We ran optB88-vdW//r2SCAN+rVV10 on the reaction MoCl5 → MoCl4* + Cl* at a full inhibitor layer of ethanol (bound by EtOH + OH* → C2H5O* + H2O; 3.4 per nm²), less one molecule per cell, on amorphous MoO3 with 4.1 OH per nm² (a model of molybdenum's native oxide) (1.46 nm² cell) (remark: not checked against measurements; one patch of a glass that a learned potential made) and found that its reaction energy to the adsorbed products, relative to the separated reactants is -1.68 eV.
We ran r2SCAN+rVV10 on an unsaturated bond on a Si atom bonded to three other Si atoms, close to the interface of Al₂O₃ on Si(001) (0.5 Å into the Si from interface 2, the lower (001) face of Si against Al2O3, total charge 0, reaction: Si• + HF → Si-F + H) (remark: one path at one site in one model; the released atom ends up bonded, not free; an end point may not be fully relaxed; the path dips below its end; the products have a lower arrangement; not checked against measurements) and found that its EFS − EIS is -0.18 eV.
We ran PBE0-D3(BJ)//ωB97X-D3(BJ) on the gas-phase dissociation SnMe(OMe)2 → Sn(OMe)2 + CH3 (remark: not checked against measurements) and found that its dissociation energy at 0 K is 0.82 eV.
We ran DFT-r2SCAN on an O vacancy with added F near the interface of amorphous Al2O3 on amorphous In3GaZn2O8 (1.3 Å into the amorphous Al2O3 from interface 1) (remark: one site in one model; not checked against measurements) and found that its F binding energy at fixed charge state q = +1 (free-atom reference, positive = bound) is 7.04 eV.